First-principles data

crystal & case & method & remark & Bader charge q$_{mol}$ of the molecule [e] & bond length r of the molecule [Å] & maximum host-atom displacement [Å] & strain energy of the glass network [eV] \\
\hline
a-SiO$_2$ with a low mass density & one HF molecule, guest at the saddle point in one glass model's migration bottleneck, inside a ring with 13 Si and 13 O members, centred 2.92 Å from the nearest atom before gas insertion, tightest contact H to O 2.60 Å & r2SCAN+rVV10 & the glass is a bond-switching model; a lower path may be missing & -0.01 & 0.932 & 0.06 & 0.01 \\